{"compound": "intermetallic Nb2Co3Zn2", "space_group": "R-3m", "system": "(10-11)-oriented surface, 10.7 Å film", "method": "PBEsol", "surface energy [J/m²]": 2.38}
{"compound": "Ba3Bi2Na3P", "space_group": "P31m", "system": "neutral sodium vacancy, 27-atom cell", "method": "r2SCAN", "mean outward shift of the defect site's first shell of neighbours [Å]": -0.021, "largest shift of a host atom [Å]": 0.199}
{"compound": "intermetallic MnFe3Co2", "space_group": "Cmmm", "system": "(010)-oriented surface, 11.9 Å film", "method": "PBEsol", "mean distance to the nearest neighbour [Å]": 2.394, "distance between the film's outermost nuclei [Å]": 9.909, "shortest distance between two atoms [Å]": 2.345}
{"compound": "hexagonal digallium trisulfide", "space_group": "P61", "system": "gallium-site manganese (site 1 of 2), 1 in 12", "method": "LDA", "remark": "doubtful: it includes the strain energy of another functional's geometry", "substitution energy [eV]": 1.88}
{"compound": "LaPtGe3 (lanthanum platinum germanide)", "space_group": "I4mm", "method": "PBEsol", "bulk modulus [GPa]": 107}
{"compound": "BaPb2I6 (barium lead iodide)", "space_group": "R-3m", "system": "neutral barium vacancy, 36-atom cell", "method": "HSE06+D3(BJ)", "calculated widest gap near the Fermi level [eV]": 2.524, "calculated gap between filled and empty levels [eV]": 0.000, "net spin moment of the cell [μB]": 2, "largest spin moment on one atom [μB]": 0.273}
{"compound": "CdCu2GeS2Te2", "space_group": "Fmm2", "system": "neutral germanium on the tellurium site, 32-atom cell", "method": "r2SCAN0", "calculated widest gap near the Fermi level [eV]": 1.266, "calculated gap between filled and empty levels [eV]": 1.266}
{"compound": "CSY2", "space_group": "P63/mmc", "system": "(11-20)-oriented surface, 5.5 Å film", "method": "PBEsol", "surface energy [J/m²]": 1.76}
{"compound": "intermetallic Y3Rh2Sn", "system": "slab cut parallel to the (101) plane, about 10 Å thick (on the ordered crystal's own axes), with Ir for the outermost Rh", "method": "HSEsol", "density of states within about 0.2 eV of the Fermi level [states/eV per atom]": 0.440}
{"compound": "Y2CuO4 (yttrium copper oxide)", "space_group": "Cmce", "method": "r2SCAN", "density of states within about 0.4 eV of the Fermi level [states/eV per atom]": 0.134}
{"compound": "La2PdAgGe2 (lanthanum palladium silver germanide)", "space_group": "P-6m2", "method": "PBEsol", "volume [Å³ per atom]": 22.9}
{"compound": "AlGaIrMn2PtRh2", "space_group": "I212121", "method": "LDA", "net moment [μB per atom]": 1.10}
{"compound": "YGa3Al2", "space_group": "P-3m1", "method": "v2-sregTM", "density of states within about 0.2 eV of the Fermi level [states/eV per atom]": 0.211}
{"compound": "YLuO3 (yttrium lutetium oxide)", "space_group": "R3c", "system": "(11-20)-oriented surface, 11.4 Å film", "method": "r2SCAN+D3(BJ)", "electron affinity [eV]": 2.03}
{"compound": "intermetallic Au9Cu8Ag", "space_group": "C2/m", "system": "close pair", "method": "EAM (force field)", "interaction energy of the pair (negative for attraction) [eV]": 0.033}
{"compound": "BaInP", "space_group": "Pnma", "system": "(100) surface, 15.2 Å film", "method": "r2SCAN", "mean distance to the nearest neighbour [Å]": 2.738, "distance between the film's outermost nuclei [Å]": 13.62, "shortest distance between two atoms [Å]": 2.478}